{"formula": "parallel bilayer of CdI2-type CaCl2 on InSe in AbbA BcA stacking", "case": "site letters run upward, cations lowercase and anions uppercase, layers constrained to equal in-plane lattice constants", "xc": "HSE06 on r2SCAN+rVV10 geometries", "remark": "not checked against measurements", "computed bandgap [eV]": 2.33}
{"formula": "bilayer of GaSe-type In2SSe (Se-In-In-S from the bottom) on InSe in AbbA BccB stacking", "case": "site letters run upward, cations lowercase and anions uppercase, layers constrained to equal in-plane lattice constants", "xc": "HSE06 on r2SCAN+rVV10 geometries", "remark": "not checked against measurements", "computed bandgap [eV]": 1.94}
{"formula": "wurtzite Al₀.₇₅Sc₀.₂₅N with 2.08% Gd on the cation sublattice", "case": "zero external stress, random alloy modelled by one Al₃₅Sc₁₂GdN₄₈ SQS", "xc": "HSE06 on r2SCAN+rVV10 geometries", "remark": "this method missed its lab check; 4f levels left out", "computed bandgap (counting any defect levels) [eV]": 4.75}
{"formula": "polar orthorhombic (Pca21) ZrO2 with Ge on 6.25% of the cation sites and uncompensated vacancies on 1.56% of the O sites", "case": "stress-free, one quasi-random Zr30Ge2O63 cell, uniform polarization reversal with the polar and spacer layers swapping roles", "xc": "HSE06 on r2SCAN+rVV10 geometries", "computed bandgap (at the transition state) [eV]": 3.68}
{"formula": "wurtzite ZnO with 33.3% Cd on the cation sublattice", "case": "zero external stress, random alloy modelled by one Zn₃₂Cd₁₆O₄₈ SQS", "xc": "HSE06 on r2SCAN+rVV10 geometries", "remark": "this method missed its lab check", "computed bandgap (counting any defect levels) [eV]": 1.85}
{"formula": "P21/c monoclinic phase of ZrO₂ with Gd dopants at 18.8% of cation sites and charge-neutralizing O vacancies at 4.69% of sites", "case": "zero external stress, random alloy modelled by one Zr₂₆Gd₆O₆₁ SQS", "xc": "HSE06 on r2SCAN+rVV10 geometries", "remark": "not checked against measurements; 4f levels left out", "computed bandgap (counting any defect levels) [eV]": 5.19}
{"formula": "t-Hf₀.₅Zr₀.₅O₂:Al (P42/nmc) with 6.25% Al on the cation sublattice and 1.56% charge-compensating V_O on the O sublattice", "case": "in-plane lattice fixed to the polar phase's (111) plane at -1% biaxial strain, most stable orientation of this phase, one Hf₁₅Zr₁₅Al₂O₆₃ special quasirandom structure", "xc": "HSE06 on r2SCAN+rVV10 geometries", "remark": "not checked against measurements; the tetragonal cell is distorted, and is tetragonal only on average", "computed bandgap (counting any defect levels) [eV]": 5.69}
{"formula": "AbbA BccB stacking configuration of a parallel InSe bilayer", "case": "strain: +4% biaxial, stacking order: bottom → top, anions: uppercase", "xc": "rev-vdW-DF2", "remark": "not checked against measurements", "computed bandgap [eV]": 0.38}